Calculated properties

crystal & symmetry & functional & mass per unit volume [g/cc] & mean nearest-neighbor separation [Å] & lattice parameter a [Å] & mean Zn–neighbor distance (4 nearest neighbors) [Å] & mean Mg–neighbor distance (4 nearest neighbors) [Å] \\
\hline
Mg$_{3}$ZnSe$_{4}$ & P$\bar{4}$3m, cubic & PBEsol & 3.743 & 2.502 & 5.863 & 2.465 & 2.564 \\